{"formula": "Ca3Pt2Au", "sg": "P4/mmm", "xc": "DFT-r2SCAN", "width of the energy range where the principal components of Re ε differ in sign [eV]": 0.00, "average interband ε₂ between 800 and 2500 nm": 26}